According to r2SCAN, the V-W-Re compound V2WRe2 [I4mm] (spin polarisation off) has a shear modulus of 149 GPa and a Young's modulus of 385 GPa. At the a learned potential, on a structure that the potential relaxed and DFT didn't level, PrMn3Te2O12 [P2] shows a volume by a learned potential, on a structure that it relaxed and DFT didn't of 12.13 Å³ per atom, a formation energy by a learned potential, on a structure that it relaxed and DFT didn't of -1.928 eV per atom and an energy above rivals by a learned potential, on a structure that it relaxed and DFT didn't of 27 meV per atom. At the r2SCAN level, the scandium vanadium boride ScVB4 [P6/mmm] shows a shear modulus of 245.5 GPa and a Young's modulus of 549 GPa. According to r2SCAN, the iron rhenium nitride FeReN2 [P6_3/mmc] has a density of 11.65 g/cm³, an energy above competing phases of 137 meV/atom, a cohesive energy of 5.42 eV/atom and a states at Fermi level of 0.37 per eV per atom. According to r2SCAN, GdTa2BeB5 [P63/mmc] has a volume of 10.3 Å³ per atom. At the r2SCAN+U level, LiVO(PO4) [Cmme] (remark: the magnetic order is undecided) shows a net moment of 0.00 μB per atom. At the r2SCAN+U level, the rubidium nickel fluoride RbNiF4 [P2_1/c] (remark: the magnetic order is undecided) shows a net moment of 0.17 μB per atom. At the r2SCAN level, the chromium titanium selenide Cr2TiSe4 [C2/m] shows a volume of 20.3 Å³ per atom.